Computed values

Formula & Symmetry & Method & Result & experiment \\
\hline
Nb$_5$Te$_2$ & I4/mmm, #139 & rev-vdW-DF2 & theoretical density 8.15 g cm⁻³; energy relative to competing phases 21 meV per atom; total DOS at the Fermi energy 0.96 per eV per atom & - \\
ordered Hg$_{0.5}$Cd$_{0.5}$Se$_{0.5}$S$_{0.5}$ & R3m, #160 & r2SCAN+rVV10 & theoretical density 6.53 g cm⁻³; energy relative to competing phases 37 meV per atom; cohesion energy 2.45 eV per atom & - \\
CdAl$_4$As$_4$S & R3m, #160 & DFT (r2SCAN) & theoretical density 3.89 g cm⁻³; energy relative to competing phases 158 meV per atom; cohesion energy 3.50 eV per atom; total DOS at the Fermi energy 0.19 per eV per atom & - \\
Ni$_2$CrO$_2$(BO$_3$) & Pbam, #55 & r2SCAN+U & theoretical density 5.17 g cm⁻³; energy relative to competing phases -42 meV per atom & - \\
CaAuGa & Pnma & DFT (r2SCAN) & theoretical density 8.01 g cm⁻³; energy relative to competing phases 7 meV per atom; cohesion energy 3.55 eV per atom; total DOS at the Fermi energy 0.41 per eV per atom & - \\
Sc$_3$SbSe$_2$ & C2/c, #15 & r2SCAN+rVV10 & theoretical density 5.26 g cm⁻³; energy relative to competing phases 40 meV per atom; cohesion energy 5.06 eV per atom; total DOS at the Fermi energy 0.506 per eV per atom & - \\
RbPbAsO$_4$ & Pnma, #62 & r2SCAN+rVV10 & theoretical density 6.08 g cm⁻³; energy relative to competing phases -22 meV per atom; cohesion energy 4.31 eV per atom & - \\
Sc$_6$Ir$_2$O & Fm-3m, #225 & DFT (r2SCAN) & theoretical density 7.02 g cm⁻³; energy relative to competing phases 221 meV per atom; cohesion energy 5.69 eV per atom; total DOS at the Fermi energy 0.64 per eV per atom & - \\
ordered PtIn$_{0.5}$Ga$_{0.5}$ & P2$_1$/m, #11 & DFT (r2SCAN) & theoretical density 13.04 g cm⁻³; energy relative to competing phases -16 meV per atom; cohesion energy 4.83 eV per atom; total DOS at the Fermi energy 0.24 per eV per atom & - \\
Fe$_3$InGe$_2$ & P6/mmm, #191 & DFT (r2SCAN) & theoretical density 7.61 g cm⁻³; energy relative to competing phases 58 meV per atom; cohesion energy 4.02 eV per atom; total DOS at the Fermi energy 0.35 per eV per atom & - \\
Sc$_3$IrZn$_2$ & Cmmm, #65 & DFT (r2SCAN) & theoretical density 7.14 g cm⁻³; energy relative to competing phases 4 meV per atom; cohesion energy 4.36 eV per atom; total DOS at the Fermi energy 0.59 per eV per atom & - \\
DyAuIn & P-62m, #189 & DFT (r2SCAN) & theoretical density 11.62 g cm⁻³; energy relative to competing phases -63 meV per atom; total DOS at the Fermi energy 0.33 per eV per atom & - \\
BiMoO$_4$ & Cmcm, #63 & vdW-DF3-opt2 & theoretical density 7.49 g cm⁻³; energy relative to competing phases -1 meV per atom; total DOS at the Fermi energy 0.20 per eV per atom & - \\
CdInSbTe & Cc, #9 & r2SCAN+rVV10 & theoretical density 5.68 g cm⁻³; cohesion energy 2.63 eV per atom & - \\
TmIn(BO3)2 & R-3 & hybrid DFT (HSE06) & theoretical density 6.10 g cm⁻³; energy relative to competing phases 16 meV per atom & - \\
LaRhSbO$_6$ & P312, #149 & DFT (r2SCAN) & theoretical density 6.14 g cm⁻³; energy relative to competing phases 41 meV per atom; cohesion energy 5.22 eV per atom & - \\
ThCr2Si2-type PrNi$_2$As$_2$ & - & DFT (r2SCAN) & theoretical density 8.03 g cm⁻³; energy relative to competing phases 22 meV per atom; total DOS at the Fermi energy 0.39 per eV per atom & - \\
Hf$_2$TiTe$_2$ & I4/mmm, #139 & optB86b-vdW & theoretical density 9.29 g cm⁻³; energy relative to competing phases 33 meV per atom; total DOS at the Fermi energy 0.67 per eV per atom & - \\
BaSiF$_6$ & R-3m, #166 & DFT (r2SCAN) & theoretical density 4.44 g cm⁻³; energy relative to competing phases -159 meV per atom; cohesion energy 5.34 eV per atom & density 4.279 g/cm³ \\
InO & I4/mmm, #139 & r2SCAN+rVV10 & theoretical density 6.03 g cm⁻³; energy relative to competing phases 21 meV per atom; cohesion energy 4.32 eV per atom & - \\
Cr$_4$ZnGaC$_2$ & P-6m2, #187 & DFT (PBEsol) & theoretical density 7.11 g cm⁻³; energy relative to competing phases 30 meV per atom; total DOS at the Fermi energy 0.71 per eV per atom & - \\
BaZn$_2$Si$_2$O$_7$ & Cmcm, #63 & DFT (r2SCAN) & theoretical density 4.31 g cm⁻³; energy relative to competing phases -3 meV per atom; cohesion energy 5.53 eV per atom & - \\
Zn$_3$Ni$_3$Sb$_4$O$_{16}$ & P2$_1$/c, #14 & r2SCAN+U & theoretical density 6.26 g cm⁻³; energy relative to competing phases 143 meV per atom & - \\
Y$_2$GaP & Cmcm, #63 & DFT (r2SCAN) & theoretical density 4.90 g cm⁻³; energy relative to competing phases 12 meV per atom; cohesion energy 4.92 eV per atom; total DOS at the Fermi energy 0.41 per eV per atom & - \\
BaBi$_2$Ta$_2$O$_9$ & I4/mmm, #139 & DFT (r2SCAN) & theoretical density 9.18 g cm⁻³; energy relative to competing phases 17 meV per atom; cohesion energy 5.99 eV per atom & - \\
Mg$_2$Pd$_3$Sb & P-3m1, #164 & DFT (r2SCAN) & theoretical density 8.18 g cm⁻³; energy relative to competing phases 15 meV per atom; cohesion energy 3.70 eV per atom; total DOS at the Fermi energy 0.34 per eV per atom & - \\
Y$_6$IrS$_5$ & C2/m, #12 & DFT (r2SCAN) & theoretical density 5.57 g cm⁻³; energy relative to competing phases -21 meV per atom; cohesion energy 5.93 eV per atom; total DOS at the Fermi energy 0.60 per eV per atom & - \\
Sc$_2$BiSe & P6$_3$/mmc, #194 & vdW-DF-cx & theoretical density 6.85 g cm⁻³; energy relative to competing phases 15 meV per atom; total DOS at the Fermi energy 0.66 per eV per atom & - \\
Mg$_2$PtO$_4$ & P4$_3$22, #95 & r2SCAN+rVV10 & theoretical density 6.67 g cm⁻³; energy relative to competing phases -20 meV per atom; cohesion energy 5.06 eV per atom & - \\
LuCuO$_2$ & P6$_3$/mmc, #194 & DFT (r2SCAN) & theoretical density 7.76 g cm⁻³; energy relative to competing phases 31 meV per atom; cohesion energy 6.05 eV per atom & - \\
Ba$_6$Cd$_2$Zn & Fmmm, #69 & DFT (r2SCAN) & theoretical density 4.45 g cm⁻³; energy relative to competing phases 3 meV per atom; cohesion energy 1.98 eV per atom; total DOS at the Fermi energy 1.06 per eV per atom & - \\
ordered Ta$_{0.2}$Nb$_{0.8}$C & Immm, #71 & DFT (r2SCAN) & theoretical density 9.06 g cm⁻³; energy relative to competing phases 12 meV per atom; cohesion energy 7.82 eV per atom; total DOS at the Fermi energy 0.35 per eV per atom & - \\